Calculated properties

1. monoclinic HfO2 in P21/c, Si on Hf's site next to interstitial Li, charge 0, spin 1/2, about C1 symmetry, nucleus: Hf with 7 O at 2.04 to 2.24 Å, 3.37 Å from the atom with the most spin: PBEsol on HSE06 geometries (remark: this charge is never the stable one; the isotropic part lacks core polarization) A_iso(¹⁷⁷Hf) 13.8 MHz, axial part (A∥ − A_iso)/2 of the ¹⁷⁷Hf hyperfine tensor 1.00 MHz